First-principles data

WC gives the orthorhombic In6Mg2Sr(100) surface [Immm] (8.9 Å thick layer) a density of states within about 0.2 eV of the Fermi level of 0.473 states/eV per atom. PBEsol gives the trigonal In6Pd2Rh(10-10) surface [P-3m1] (7.8 Å thick layer) (remark: doubtful) a density of states within about 0.2 eV of the Fermi level of 0.486 states/eV per atom. SOGGA gives MgHfZn2 [Fm-3m] a density of states within about 0.2 eV of the Fermi level of 0.291 states/eV per atom and a mean Fermi velocity of 5.859 10⁵ m/s. r²SCAN predicts that the tetragonal NiSr2O3Cl(100) surface [P4/nmm] (3.8 Å thick layer) has a density of states within about 0.2 eV of the Fermi level of 0.359 states/eV per atom, a spin polarisation near the Fermi level of 25.13 % and a largest spin moment on one atom of 0.899 μB. WC predicts that the trigonal Mn3Cr2V4(10-10) surface [P-3m1] (13.9 Å thick layer) has a density of states within about 0.2 eV of the Fermi level of 0.783 states/eV per atom. HISS predicts that Ir3PtGa4 [P4/mmm] has a density of states within about 0.2 eV of the Fermi level of 0.153 states/eV per atom. r²SCAN+D3(BJ) predicts that the (100) surface of La3InSn3 [C2/m] (11.4 Å film) has a density of states within about 0.2 eV of the Fermi level of 0.741 states/eV per atom. HSE06 gives the tetragonal Al2NiNb(110) surface [P4/mmm] (6.0 Å thick layer) a density of states within about 0.2 eV of the Fermi level of 0.528 states/eV per atom.